Computed values

* AgZnGaS₃ in I4̄2d, temperature: 300: r²SCAN κ_L along the highest-κ direction at room temperature (r2SCAN, BTE) 2.12 W/m·K, κ_L (avg., isotopically pure, 300 K, r2SCAN-BTE) 2.12 W/m·K, four-phonon contribution to the total scattering rate of heat-carrying phonons at room temperature (BTE, r2SCAN) 20.8 %, MFP below which phonons contribute 50% of κ_lat at room temperature (r²SCAN, BTE) 58.6 nm, κ_L along a at room temperature (BTE, r2SCAN) 2.12 W/m·K, b-axis lattice thermal conductivity at room temperature from the Boltzmann transport equation with r2SCAN 2.12 W/m·K
* CuZn₂AlSe₄ in I4̄2m: r2SCANh V/N 22.1 Å3/atom